hydroxyl-terminated wurtzite ZnO(0001) with bridging OH at a surface density of 5.6 nm⁻², C atom (bonded to 3 H and C; C-C 1.50 Å) of intact adsorbed acetylacetone (enol), adsorbate coverage of 0.92 per nm²
functional: PBEsol ΔSCF on r²SCAN+rVV10 geometries
remark: not checked against measurements; the slab has an unscreened polarization field; at best metastable, as a reacted form is lower; a bond of the surface opens
shift in carbon 1s binding energy from that of carbon bonded to 3 H and one C and lying 1.50 Å from its heavy neighbour in gaseous acetylacetone (Hacac): -2.48 eV

perovskite-type BaTiO$_{3}$ with 1 W on the Ti sublattice and 1 vacancy on the Ba sublattice per 8 formula units, lowest-energy config. found, stress = 0, SG R3m
functional: HSE06 on r²SCAN+rVV10 geometries
remark: not checked against measurements
computed electronic band gap: 3.27 eV

near-interfacial V_O center in the SiO$_{2}$ (amorphous)/β-Ga$_{2}$O$_{3}$($\bar{2}$01) stack, 1.0 Å into the β-Ga2O3 from interface 1, total charge +2, reaction: H in the O vacancy + H on a nearby anion → the vacancy + H2
functional: r²SCAN + harmonic transition-state theory
remark: one path at one site in one model; only H's modes are counted; no tunnelling; not checked against measurements
KIE (k$_{H}$/k$_{D}$) of the forward reaction at 125 °C: 3.2
KIE (k$_{H}$/k$_{D}$) of the forward reaction at 400 °C: 2.1
hydrogen/deuterium rate ratio of the back reaction at 125 °C: 1.8
hydrogen/deuterium rate ratio of the back reaction at 400 °C: 1.7

V_N–2F complex near the interface of Si$_{3}$N$_{4}$ on the polar GaN faces, 1.2 Å from the Ga-face GaN (0001) interface (interface 1) into the amorphous Si$_{3}$N$_{4}$
functional: r2SCAN
remark: one site in one model; not checked against measurements
passivation reaction energy relative to F$_{2}$ molecules, with the Fermi level at GaN midgap (negative if exothermic): -8.80 eV
passivation reaction energy (negative if exothermic) from 2 HF, releasing H2 (Fermi level at mid-gap of GaN): -3.17 eV

gas-phase protolysis MoH(NH2)Cp2 + NH3 → Mo(NH2)2Cp2 + H2
functional: ωB97M-V//ωB97X-D3(BJ)
Eckart tunnelling correction κ for the highest-energy TS at 100 °C: 2.9
Eckart tunnelling correction κ for the highest-energy TS at 200 °C: 1.9
Eckart tunnelling correction κ for the highest-energy TS at 300 °C: 1.5
Eckart tunnelling correction κ for the highest-energy TS at 400 °C: 1.3

one adsorbed S atom on an Ir(100) substrate
functional: PBEsol
remark: the same calculation in r2SCAN+rVV10 missed its lab check on barriers
E$_{a}$ for hopping along the fast-diffusion direction: 1.010 eV

TiC (Fm$\bar{3}$m, cubic), germanium diffusion by exchange with a vacancy, on the C sublattice, in a pair with one C vacancy
functional: PBEsol on r²SCAN geometries
remark: the same calculation in r2SCAN missed its lab check
activation energy of diffusion at a fixed vacancy concentration: 2.49 eV

AlCl adlayer on the Rh(100) surface, surface cell area 1.16 nm²
functional: rev-vdW-DF2
remark: not checked against measurements; the surface itself rearranges
integral adsorption energy per adsorbate at 12.9 nm⁻² (negative if bound): -3.06 eV